Calculations on the reaction O-H* + SiH2I2 → O-SiH2I* + HI (first ligand exchange) on α-cristobalite SiO2(101) with 4.9 single silanols per nm² (1.63 nm² cell) with transition-state theory on ωB97M-V//r2SCAN+rVV10 with a CCSD(T) cluster correction (remark: r2SCAN+rVV10 missed its lab check on barriers) yield a lg(k/s⁻¹), adsorbed state → TS, at 300 °C of 4.5 and a lg(k/s⁻¹), adsorbed state → TS, at 400 °C of 5.6. With transition-state theory on ωB97M-V//r2SCAN+rVV10, we obtain for the reaction SiHCl3(g) → SiHCl2* + Cl* (dissociative adsorption; SiHCl2 goes to the Ge atom and Cl to the Si atom) at the two atoms of one dimer (bare Si and bare Ge) on Si(001)-(2×1):H surface, apart from the reacting sites (2.36 nm² surface cell) (remark: r2SCAN+rVV10 missed its lab check on barriers) a lg(k/s⁻¹), adsorbed state → TS, at 800 °C of 10.4 and a lg(k/s⁻¹), adsorbed state → TS, at 1000 °C of 10.6. With transition-state theory on r2SCAN+rVV10, we obtain for the reaction Si-H* + MoO2Cl2 → Si-MoO2Cl* + HCl (ligand exchange on a hydrogen-ended surface) on Si(100)-(2×1) with H-Si-Si-H surface dimers (1.18 nm² surface cell) (remark: not checked against measurements) a lg(k/s⁻¹), adsorbed state → TS, at 300 °C of 1.9 and a lg(k/s⁻¹), adsorbed state → TS, at 400 °C of 3.5. Calculations on the ligand transfer Cl* + H(Me2amd) → Me2amd* + HCl (Me2amd = N,N'-dimethylacetamidinate), which hands Me2amd to a top Cu atom (originally bonded to 3 Cl) on CuCl (110) surface (1.60 nm² surface cell) with transition-state theory on rev-vdW-DF2//r2SCAN+rVV10 (remark: r2SCAN+rVV10 missed its lab check on barriers; a higher saddle may lie on the way; the products lie above the transition state; the whole slab distorted, so it may not be the real surface) yield a log10 of the rate coefficient in s⁻¹ for crossing the activation barrier from the adsorbed state, 150 °C of -2.7, a log10 of the rate coefficient in s⁻¹ for crossing the activation barrier from the adsorbed state, 250 °C of 0.1 and a log10 of the rate coefficient in s⁻¹ for crossing the activation barrier from the adsorbed state, 350 °C of 2.0. With transition-state theory on rev-vdW-DF2//r2SCAN+rVV10, we obtain for the reaction N-SiH3* + NH3 + NH3 → N-SiH2(NH2)* + H2 + NH3 (co-reactant's ligand exchange; following N-H* + SiH3(NiPr2) → N-SiH3* + HNiPr2; the grafted Si is bonded to one NH of the surface) on NH2/NH-terminated β-Si3N4(0001) (6.0 NH2 nm⁻², 6.0 NH nm⁻²) (1.50 nm² surface cell) (remark: r2SCAN+rVV10 missed its lab check on barriers) a lg(k/s⁻¹), adsorbed state → TS, at 100 °C of -5.3, a lg(k/s⁻¹), adsorbed state → TS, at 200 °C of -2.4, a lg(k/s⁻¹), adsorbed state → TS, at 300 °C of -0.4 and a lg(k/s⁻¹), adsorbed state → TS, at 400 °C of 0.9. With transition-state theory on rev-vdW-DF2//r2SCAN+rVV10, we obtain for the etch step *RuF3 + *F → RuF4(g) (the Ru is an adatom, and takes F from the terrace) on Ru(0001) with a terrace F density of 8.9 per nm² (1.01 nm² surface cell) (remark: not checked against measurements; the path was followed in a higher electronic state; the products lie above the transition state) a log10(k/s⁻¹) from the start of the reaction path at 25 °C of 11.7, a log10(k/s⁻¹) from the start of the reaction path at 250 °C of 12.1 and a log10(k/s⁻¹) from the start of the reaction path at 600 °C of 12.3. Calculations on the reaction AsH3(g) → AsH2* + H* (dissociative adsorption) at the two atoms of one dimer (bare Si and bare Si) on clean Si(001)-(2×1) with one top-layer C neighbour that is not bonded to the reaction site, at the nearest like site (2.36 nm² surface cell) with transition-state theory on r2SCAN+rVV10 (remark: this method missed its lab check on barriers) yield a lg(k/s⁻¹), adsorbed state → TS, at 1000 °C of 10.7. With transition-state theory on r2SCAN+rVV10, we obtain for the reaction N2H4 → NH2* + NH2* (dissociative adsorption) on Rh(111) clean surface (0.99 nm² surface cell) (remark: this method missed its lab check on barriers; r2SCAN+rVV10's magnetism here may be an artefact) a lg(k/s⁻¹), adsorbed state → TS, at 100 °C of 7.6, a lg(k/s⁻¹), adsorbed state → TS, at 200 °C of 8.7, a lg(k/s⁻¹), adsorbed state → TS, at 300 °C of 9.5 and a lg(k/s⁻¹), adsorbed state → TS, at 400 °C of 10.0. With transition-state theory on HSE06-D3(BJ)//r2SCAN+rVV10 with a ωB97M-V cluster correction, we obtain for the reaction Ge-H* + Sn(NMe2)4 → Ge-Sn(NMe2)3* + HNMe2 (ligand exchange on a hydrogen-ended surface) on Ge(100)-(2×1) with H-Ge-Ge-H surface dimers (1.28 nm² surface cell) (remark: not checked against measurements) a lg(k/s⁻¹), adsorbed state → TS, at 100 °C of 7.4, a lg(k/s⁻¹), adsorbed state → TS, at 200 °C of 8.5, a lg(k/s⁻¹), adsorbed state → TS, at 300 °C of 9.2 and a lg(k/s⁻¹), adsorbed state → TS, at 400 °C of 9.7. With transition-state theory on HSE06-D3(BJ)//r2SCAN+rVV10, we obtain for the reaction O-H* + TaCl5 → O-TaCl4* + HCl (first ligand exchange) on hydroxylated m-HfO2(001) (7.6 bridging OH nm⁻²) (1.06 nm² surface cell) (remark: r2SCAN+rVV10 missed its lab check on barriers; a lower path may exist) a lg(k/s⁻¹), adsorbed state → TS, at 100 °C of 4.2, a lg(k/s⁻¹), adsorbed state → TS, at 200 °C of 6.0, a lg(k/s⁻¹), adsorbed state → TS, at 300 °C of 7.2 and a lg(k/s⁻¹), adsorbed state → TS, at 400 °C of 8.0.